Simulation summary

When MoF6 adsorbed on a full inhibitor layer of acetic acid (bound by AcOH + OH* → C2H3O2* + H2O; 3.4 per nm²), less one molecule per cell, on amorphous SiO2 surface with an OH density of 4.1 nm⁻² (1.45 nm² cell, gas at 10 Pa) is calculated with transition-state theory on HSE06-D3(BJ)//r2SCAN+rVV10 (remark: not checked against measurements; one patch of a glass that a learned potential made; the slab has a lower form; with estimated vibrations), the log10 of the equilibrium site occupancy (fraction of sites) by the intact molecule at 400 °C, neglecting reactions is -11.3.

When MoO2Cl2 adsorbed on a full inhibitor layer of ethanol (bound by EtOH → C2H5O* + ½ H2; 4.7 per nm²) on bare Cu(111) (1.48 nm² cell, gas at 10 Pa) is calculated with transition-state theory on optB88-vdW//r2SCAN+rVV10 (remark: not checked against measurements; the inhibitors move aside, over an unknown barrier; with estimated vibrations), the log10 of the equilibrium site occupancy (fraction of sites) by the intact molecule at 400 °C, neglecting reactions is -2.0.

When RuO4 adsorbed on a full inhibitor layer of 1,2,4-triazole (bound by triazole + NH2* → C2H2N3* + NH3; 3.4 per nm²) on a-Si3N4 with 4.3 NH2/nm² and 4.3 NH/nm² (1.16 nm² cell, gas at 10 Pa) is calculated with transition-state theory on HSE06-D3(BJ)//r2SCAN+rVV10 (remark: not checked against measurements; one patch of a glass that a learned potential made; the slab has a lower form; with estimated vibrations), the log10 of the equilibrium site occupancy (fraction of sites) by the intact molecule at 250 °C, neglecting reactions is -6.1.

When MoO2Cl2 adsorbed on a full inhibitor layer of hexafluoroacetylacetone (enol) (bound by Hhfac + OH* → C5HO2F6* + H2O; 2.7 per nm²), less one molecule per cell, on amorphous Al2O3 with 7.2 OH per nm² (1.11 nm² cell, gas at 10 Pa) is calculated with transition-state theory on r2SCAN+rVV10 (remark: not checked against measurements; one patch of a glass that a learned potential made; the slab has a lower form; with estimated vibrations), the log10 of the equilibrium site occupancy (fraction of sites) by the intact molecule at 400 °C, neglecting reactions is -9.5.

When (tert-butylimido)tris(dimethylamido)tantalum adsorbed on a full inhibitor layer of aniline (bound by aniline → C6H6N* + ½ H2; 2.0 per nm²) on W(110) (clean surface) (1.48 nm² cell, gas at 10 Pa) is calculated with transition-state theory on optB88-vdW//r2SCAN+rVV10 (remark: not checked against measurements; with estimated vibrations), the log10 of the equilibrium site occupancy (fraction of sites) by the intact molecule at 250 °C, neglecting reactions is -4.7.

When tricarbonyl(1,3-cyclohexadiene)ruthenium adsorbed on bare TiN(100) (1.16 nm² cell, gas at 10 Pa) is calculated with transition-state theory on rev-vdW-DF2//r2SCAN+rVV10 (remark: not checked against measurements), the log10 of the equilibrium site occupancy (fraction of sites) by the intact molecule at 250 °C, neglecting reactions is -6.1.

When MoF6 adsorbed on Mo(110) (clean surface) (1.12 nm² cell, gas at 10 Pa) is calculated with transition-state theory on r2SCAN+rVV10, the log10 of the equilibrium site occupancy (fraction of sites) by the intact molecule at 250 °C, neglecting reactions is 0.0.

We ran transition-state theory on r2SCAN+rVV10 on HfI4 adsorbed on a full inhibitor layer of pyridine (bound by pyridine → pyridine*; 2.5 per nm²), less one molecule per cell, on Ru(0001) (clean surface) (1.57 nm² cell, gas at 10 Pa) (remark: not checked against measurements; the inhibitors move aside, over an unknown barrier; with estimated vibrations) and found that its log10 of the equilibrium site occupancy (fraction of sites) by the intact molecule at 250 °C, neglecting reactions is 0.0.

We ran transition-state theory on optB88-vdW//r2SCAN+rVV10 on H2 adsorbed on a full inhibitor layer of (dimethylamino)trimethylsilane (bound by SiMe3(NMe2) + H* → SiC3H9* + C2H7N; 2.5 per nm²) on amorphous HfO2 with 6.7 OH per nm² (1.19 nm² cell, gas at 10 Pa) (remark: r2SCAN+rVV10 missed its lab check on layers' densities and losses; one patch of a glass that a learned potential made) and found that its log10 of the equilibrium site occupancy (fraction of sites) by the intact molecule at 250 °C, neglecting reactions is -7.4.

We ran transition-state theory on rev-vdW-DF2//r2SCAN+rVV10 on tricarbonyl(cycloheptatriene)molybdenum adsorbed on AlN(0001) with 0.75 ML NH2 + 0.25 ML NH3 on the surface Al atoms (1.00 nm² cell, gas at 10 Pa) (remark: not checked against measurements; the polar slab has an unscreened field) and found that its log10 of the equilibrium site occupancy (fraction of sites) by the intact molecule at 250 °C, neglecting reactions is -8.9.

When (benzene)(1,3-cyclohexadiene)ruthenium adsorbed on Si(100)-(2×1):H with one H per dimer atom (1.18 nm² cell, gas at 10 Pa) is calculated with transition-state theory on rev-vdW-DF2//r2SCAN+rVV10 (remark: not checked against measurements), the log10 of the equilibrium site occupancy (fraction of sites) by the intact molecule at 250 °C, neglecting reactions is -8.8.

We ran transition-state theory on HSE06-D3(BJ)//r2SCAN+rVV10 on MoO2Br2 adsorbed on Cu2O(100) with 5.6 bridging OH per nm² (a model of copper's native oxide) (1.43 nm² cell, gas at 10 Pa) (remark: not checked against measurements; an electron probably moves on adsorption) and found that its log10 of the equilibrium site occupancy (fraction of sites) by the intact molecule at 250 °C, neglecting reactions is -1.3.

When tetrakis(dimethylamido)hafnium adsorbed on a full inhibitor layer of trimethoxy(propyl)silane (bound by Si(nPr)(OMe)3 + H* → SiC5H13O2* + CH4O; 2.3 per nm²), less one molecule per cell, on hydroxylated m-ZrO2(-111) with 4.5 × 10¹⁴ bridging OH/cm² (1.33 nm² cell, gas at 10 Pa) is calculated with transition-state theory on ωB97M-V//r2SCAN+rVV10 (remark: not checked against measurements; with estimated vibrations), the log10 of the equilibrium site occupancy (fraction of sites) by the intact molecule at 250 °C, neglecting reactions is 0.0.

When HfCl4 adsorbed on a full inhibitor layer of butylphosphonic acid (bound by BuPO3H2 + OH* → PC4H10O3* + H2O; 4.7 per nm²), less one molecule per cell, on amorphous Ta2O5 surface with an OH density of 4.7 nm⁻² (1.27 nm² cell, gas at 10 Pa) is calculated with transition-state theory on optB88-vdW//r2SCAN+rVV10 (remark: not checked against measurements; one patch of a glass that a learned potential made; the reference layer relaxed to a lower form; the slab has a lower form; with estimated vibrations), the log10 of the equilibrium site occupancy (fraction of sites) by the intact molecule at 250 °C, neglecting reactions is 0.0.